Simulation summary

| formula | system | functional | substitution energy [eV] |
|---|---|---|---|
| purple plague (AuAl₂) | Ga replacing Al (Ga_Al), 1 out of 16 | TM | 0.2 |